Calculated properties

adsorbed SiH₄ on Si–Ti-terminated C54-TiSi₂(131) (lattice constants ordered a < b < c) | detailed balance with unit sticking on rev-vdW-DF2 (remark: this method missed its lab check on binding energies; some starts fell apart, so it may be short-lived) | lg(k_des/s⁻¹) at T = 200 °C: 4.5 | lg(k_des/s⁻¹) at T = 300 °C: 6.4 | lg(k_des/s⁻¹) at T = 400 °C: 7.8
CH₃CHCH₂ on the (100) surface of iridium | detailed balance with unit sticking on rev-vdW-DF2 (remark: this method missed its lab check on binding energies) | lg(k_des/s⁻¹) at T = 200 °C: 0.0 | lg(k_des/s⁻¹) at T = 300 °C: 3.0 | lg(k_des/s⁻¹) at T = 400 °C: 5.1
Mo(PF3)6 adsorbed on Mo/N-terminated β-Mo2N(001) | detailed balance with unit sticking on optB88-vdW//rev-vdW-DF2 (remark: the same calculation in rev-vdW-DF2 missed its lab check on binding energies) | lg(k_des/s⁻¹) at T = 200 °C: 9.4 | lg(k_des/s⁻¹) at T = 300 °C: 10.7 | lg(k_des/s⁻¹) at T = 400 °C: 11.6
Al(CH3CH(CH2)CH3)2(EtCp) adsorbed on Al-terminated Ni2Al3(10-11) | detailed balance with unit sticking on r²SCAN+rVV10//rev-vdW-DF2 (remark: the same calculation in rev-vdW-DF2 missed its lab check on binding energies; an adsorbate's ring lies on the surface, and has nearly left its metal) | lg(k_des/s⁻¹) at T = 200 °C: -4.0 | lg(k_des/s⁻¹) at T = 300 °C: 0.2 | lg(k_des/s⁻¹) at T = 400 °C: 3.1
Ni(iPr-amd)2 adsorbed on Ni/Si-terminated NiSi(010) (axes b < a < c), iPr-amd: N,N'-diisopropylacetamidinate | detailed balance with unit sticking on r²SCAN+rVV10//rev-vdW-DF2 (remark: the same calculation in rev-vdW-DF2 missed its lab check on binding energies; the surface itself rearranges) | lg(k_des/s⁻¹) at T = 200 °C: -21.3 | lg(k_des/s⁻¹) at T = 300 °C: -13.7 | lg(k_des/s⁻¹) at T = 400 °C: -8.5
Rh(CH₂CHCH₂)₃ on the (111) surface of rhodium | detailed balance with unit sticking on optB88-vdW//rev-vdW-DF2 (remark: the same calculation in rev-vdW-DF2 missed its lab check on binding energies) | lg(k_des/s⁻¹) at T = 200 °C: -2.1 | lg(k_des/s⁻¹) at T = 300 °C: 1.3 | lg(k_des/s⁻¹) at T = 400 °C: 3.7
Ta(CH3O)5 adsorbed on N-terminated ε-TaN(10-11) | detailed balance with unit sticking on RPBE//rev-vdW-DF2 (remark: the same calculation in rev-vdW-DF2 missed its lab check on binding energies; some starts fell apart, so it may be short-lived) | lg(k_des/s⁻¹) at T = 200 °C: 1.2 | lg(k_des/s⁻¹) at T = 300 °C: 4.9 | lg(k_des/s⁻¹) at T = 400 °C: 7.4
SiI₃CH₃ adsorbate on Mo₅Si₃(110), Si-terminated | detailed balance with unit sticking on r²SCAN+rVV10//rev-vdW-DF2 (remark: the same calculation in rev-vdW-DF2 missed its lab check on binding energies) | lg(k_des/s⁻¹) at T = 200 °C: 8.7 | lg(k_des/s⁻¹) at T = 300 °C: 10.2 | lg(k_des/s⁻¹) at T = 400 °C: 11.2
Al(CH3CH(CH2)CH3)F2 adsorbed on Al-terminated D023-ZrAl3(110) | detailed balance with unit sticking on RPBE//rev-vdW-DF2 (remark: the same calculation in rev-vdW-DF2 missed its lab check on binding energies) | lg(k_des/s⁻¹) at T = 200 °C: 5.2 | lg(k_des/s⁻¹) at T = 300 °C: 7.4 | lg(k_des/s⁻¹) at T = 400 °C: 9.0
AlH(CH₃)₂* on Al/Cu-terminated η2-CuAl(001), Miller indices in the b < c < a setting | detailed balance with unit sticking on RPBE//rev-vdW-DF2 (remark: the same calculation in rev-vdW-DF2 missed its lab check on binding energies) | lg(k_des/s⁻¹) at T = 200 °C: 8.1 | lg(k_des/s⁻¹) at T = 300 °C: 9.8 | lg(k_des/s⁻¹) at T = 400 °C: 10.9
HfF₃ adsorbate on the Si termination of HfSi(210) (axis convention b < c < a) | detailed balance with unit sticking on r²SCAN+rVV10//rev-vdW-DF2 (remark: the same calculation in rev-vdW-DF2 missed its lab check on binding energies) | lg(k_des/s⁻¹) at T = 200 °C: -19.6 | lg(k_des/s⁻¹) at T = 300 °C: -13.1 | lg(k_des/s⁻¹) at T = 400 °C: -8.6
SiH₃N(CH₃)₂(ads) on the mixed Sc–Si termination of ScSi(010) (unit cell edges c < a < b) | detailed balance with unit sticking on rev-vdW-DF2 (remark: this method missed its lab check on binding energies; some starts fell apart, so it may be short-lived) | lg(k_des/s⁻¹) at T = 200 °C: 0.7 | lg(k_des/s⁻¹) at T = 300 °C: 3.8 | lg(k_des/s⁻¹) at T = 400 °C: 6.0
Al(CH3CH(CH2)CH3)3 adsorbed on Al/Cu-terminated θ-CuAl2(101) | detailed balance with unit sticking on r²SCAN+rVV10//rev-vdW-DF2 (remark: the same calculation in rev-vdW-DF2 missed its lab check on binding energies; some starts fell apart, so it may be short-lived) | lg(k_des/s⁻¹) at T = 200 °C: 6.1 | lg(k_des/s⁻¹) at T = 300 °C: 8.1 | lg(k_des/s⁻¹) at T = 400 °C: 9.5
CO adsorbed on Al-terminated NiAl(100) | detailed balance with unit sticking on RPBE//rev-vdW-DF2 (remark: the same calculation in rev-vdW-DF2 missed its lab check on binding energies) | lg(k_des/s⁻¹) at T = 200 °C: 5.6 | lg(k_des/s⁻¹) at T = 300 °C: 7.6 | lg(k_des/s⁻¹) at T = 400 °C: 8.9
chd adsorbed on Mo/Si-terminated tetragonal MoSi2(110), chd: 1,3-cyclohexadiene | detailed balance with unit sticking on rev-vdW-DF2 (remark: this method missed its lab check on binding energies) | lg(k_des/s⁻¹) at T = 200 °C: -1.7 | lg(k_des/s⁻¹) at T = 300 °C: 1.8 | lg(k_des/s⁻¹) at T = 400 °C: 4.3
cyclo[CH(SiI3)CHCHCHCH] adsorbed on Si-terminated ZrSi2(021) (axes c < a < b) | detailed balance with unit sticking on r²SCAN+rVV10//rev-vdW-DF2 (remark: the same calculation in rev-vdW-DF2 missed its lab check on binding energies) | lg(k_des/s⁻¹) at T = 200 °C: 0.3 | lg(k_des/s⁻¹) at T = 300 °C: 3.7 | lg(k_des/s⁻¹) at T = 400 °C: 6.0
SiHF₃ on the Co/Si-terminated (110) surface of CoSi₂ | detailed balance with unit sticking on optB88-vdW//rev-vdW-DF2 (remark: the same calculation in rev-vdW-DF2 missed its lab check on binding energies) | lg(k_des/s⁻¹) at T = 200 °C: 12.6 | lg(k_des/s⁻¹) at T = 300 °C: 12.9 | lg(k_des/s⁻¹) at T = 400 °C: 13.1
CH2CNH adsorbed on Al/Ru-terminated RuAl(110) | detailed balance with unit sticking on optB88-vdW//rev-vdW-DF2 (remark: the same calculation in rev-vdW-DF2 missed its lab check on binding energies) | lg(k_des/s⁻¹) at T = 200 °C: -7.4 | lg(k_des/s⁻¹) at T = 300 °C: -2.9 | lg(k_des/s⁻¹) at T = 400 °C: 0.2